Computed values

formula & symmetry & case & method & energy difference ΔE with respect to the P3m1 arrangement having 17% dissimilar-atom pairs [meV/atom] \\
\hline
CuPt-ordered InP$_{0.5}$As$_{0.5}$ & R3m, rhombohedral & - & PBEsol & 0.385 \\
ordered Mg$_{0.5}$Zn$_{0.5}$O & P3m1, trigonal & P3m1-ordered, unlike-pair fraction 33% & SevenNet-0 (machine-learned potential) & -3.571 \\
ordered Ga$_{0.5}$Al$_{0.5}$N & P3m1, trigonal & P3m1-ordered, unlike-pair fraction 33% & PBE+D3 & 0.134 \\